Within PBE0, C_{O}–F_{i} in m-HfO2 (remark: C_O–F_i(+1) can rearrange into a lower defect; C_O–F_i can rearrange into a lower defect; F_i can rearrange into a lower defect) is found to have an E_bind for (C_{O}-F_{i})^+ from C_{O}^2+ + F_{i}^- (positive means attraction) of 2.26 eV.